We ran r²SCAN+rVV10 on the band of the antisymmetric Hf-O stretch of O bonded to three Hf and Si (one mode per cell) at the reacting site after the step O-H* + SiH3(NSi2H6) → O-SiH3* + disilazane on hydroxylated (-111)-oriented monoclinic HfO$_{2}$ surface with 2.3 × 10¹⁴ terminal and 2.3 × 10¹⁴ bridging OH per cm² (1.3 nm² cell) (remark: the product may have lower forms; less sure, as it couples to atoms that were held) and found that its contribution of the assigned motion to the band is 56 %.

When the band of the bend of OH bonded to Si (mixed with the Si-O stretch of OH bonded to Si; motion of the slab's own bonds; one mode per cell) at the reacting site after the step O-H* + Hf(NMe2)4 → O-Hf(NMe2)3* + HNMe2 on Si0.5Ge0.5(100), with OH on each dimer's Si and H on its Ge, on alternate sides of the row (1.2 nm² cell) is calculated with r²SCAN+rVV10 (remark: one random arrangement of the alloy; the product may have lower forms), the contribution of the assigned motion to the band is 40 %.